{"compound": "Sc3As2S", "space_group": "Immm", "method": "r²SCAN+rVV10", "B0 [GPa]": 98}
{"compound": "Er2GaTe", "space_group": "Cmcm", "method": "r2SCAN", "B0 [GPa]": 70}
{"compound": "Al2WO6", "space_group": "P-31m", "method": "HSE06", "calculated bandgap [eV]": 3.9}
{"compound": "AuBe5-type ZrNi5", "method": "r2SCAN", "net magnetic moment μ [μB/atom]": 0.3}
{"compound": "chalcopyrite ZnSnP2", "space_group": "I-42d", "method": "a model fitted to full electron-phonon transport (PBEsol, on bands fitted to HSE06's, with spin-orbit coupling)", "peak directionally averaged thermoelectric power factor for holes, predicted by a model fit to full matrix elements [μW/(cm K²)]": 32}
{"compound": "MgHg2CdTe4", "space_group": "I-42m", "method": "HISS", "band gap calculated with HISS [eV]": 1.35, "calculated HISS minimum direct gap minus fundamental gap [eV]": 0.00}
{"compound": "Pt5Te4", "space_group": "P2_1/c", "method": "r2SCAN", "intermediate-to-maximum principal plasma frequency ratio": 0.98, "total solar absorptance of a smooth, flat surface [%]": 41, "daylight transmittance at a film thickness of 10 nm [%]": 25, "localised surface plasmon Q factor (−ε1/ε2) for 633 nm light": 0.17, "optical reflectance for 633 nm light [%]": 58, "reflectance contrast between polarisations at 633 nm [points]": 5}
{"compound": "Ca3ErPd4", "space_group": "Im-3m", "method": "r2SCAN", "formation enthalpy [eV per atom]": -0.7}
{"compound": "Pu6In2C", "space_group": "Fm-3m", "method": "r2SCAN", "volume per atom [A^3/atom]": 25}
{"compound": "Cu3SiO5", "space_group": "C2/m", "system": "temperature: 300", "method": "r²SCAN+U", "Γ_4ph/Γ_total of heat-carrying phonons at 300 K (r2SCAN+U, BTE) [%]": 15.5, "phonon mean free path at 50% cumulative lattice thermal conductivity at 300 K (BTE, r2SCAN+U) [nm]": 37.0}
{"compound": "matlockite-type SrClF", "space_group": "P4/nmm", "method": "r2SCAN", "phonon thermal conductivity κph in the direction where it is highest, from the Boltzmann equation with r2SCAN at 300 K [W m-1 K-1]": 3.87}
{"compound": "Ba2In2O5", "space_group": "Ima2", "system": "temperature: 300, mass of: In, mass: 45.0", "method": "Boltzmann equation in r²SCAN, with In's mass set to 45", "coherence fraction κC/(κP + κC) at 300 K from r2SCAN BTE calculations with one element's mass modified [%]": 15.28, "four-phonon contribution to the total scattering rate of heat-carrying phonons at 300 K with one element's mass modified (BTE, r2SCAN) [%]": 8.1, "κ-weighted median phonon MFP at 300 K with mass substitution on one element (Boltzmann transport, r2SCAN meta-GGA) [nm]": 38.7, "a-axis lattice thermal conductivity κ_lat at 300 K with mass substitution on one element (r2SCAN, phonon BTE) [W m-1 K-1]": 2.95, "phonon thermal conductivity along the b axis at T = 300 K from r²SCAN Boltzmann transport calculations with the mass of one atomic species modified [W m-1 K-1]": 2.99, "phonon thermal conductivity in the c direction at 300 K from the BTE with r2SCAN force constants and one element assigned a different mass [W m-1 K-1]": 3.40}